With LDA, we obtain for Mo2NiRh (Pmmm) (remark: without LO-TO splitting) an ω_max(Γ) of 251 cm^-1.
With r2SCAN, we obtain for FeHf3Ru2 (P4/mmm) (remark: without LO-TO splitting) an ω_max(Γ) of 243 cm^-1.
Calculations on CuNY3 (Pm-3m) with PET-MAD-S 1.6 (machine-learned potential) (remark: without LO-TO splitting) yield an ω_max(Γ) of 403 cm^-1.
Calculations on MoSi2-type AlAu2 with SevenNet-0 (machine-learned potential) (remark: without LO-TO splitting) yield an ω_max(Γ) of 168 cm^-1.